Computed values

DFT (PBE) predicts that VHfN2 [P4/mmm, tetragonal] (spins ferromagnetic) has a magnetization M of 0.28 μB/atom.